[r2SCAN+rVV10] cadmium iodide (CdI2) (space group No. 164), iodine-site selenium (site 2 of 5), sublattice concentration 1/30 (remark: doubtful: it includes the strain energy of another functional's geometry): energy of substitution = 1.92 eV
[r2SCAN-L] strontium tin oxide (Sr3Sn2O7) (space group No. 63), tin-site tellurium, sublattice concentration 1/4 (remark: doubtful: it includes the strain energy of another functional's geometry): energy of substitution = 3.20 eV
[LDA] Cd3Se2Te2Zn (space group No. 6), selenium-site iodine (next to 3 Cd and 1 Zn), sublattice concentration 1/8 (remark: doubtful: it includes the strain energy of another functional's geometry): energy of substitution = 0.81 eV
[HSE06] intermetallic Zn2Al7 (space group No. 162), zinc-site cadmium, sublattice concentration 1/6: energy of substitution = 0.41 eV